crystal, space group, case, method, hole effective mass (harmonic mean over directions) [m0], observed
B3 AgBr, -, "+1.5% biaxial strain in the (001) plane, other dimensions held", DFT (LDA), 0.516, unstrained AgBr (Fm-3m): hole mass = 1.1 m_e
hexagonal Al5C3N, #186, -, DFT-PBEsol, 0.865, -